{"compound": "Ti3Cu2Al intermetallic", "space_group": "P4/mmm", "system": "neutral aluminum vacancy (V_Al), calculated in a cell of 24 atoms", "method": "GGA-PBEsol", "density of states N(E) averaged over approximately EF ± 0.4 eV [states/eV per atom]": 1.208}